First-principles data

trigonal ordered Cd0.5Zn0.5S (space group P3m1), -3.6% [1-100] uniaxial strain, lateral dimensions fixed
functional: PET-OMat-S (machine-learned potential)
E_strain: 8.348 meV/atom
longitudinal stress in uniaxial tension (+) or compression (−): -3.261 GPa

BCT-zinc oxide
functional: LDA
remark: doubtful: it includes the strain energy of another functional's geometry
ΔE relative to the WZ phase: 37.36 meV/atom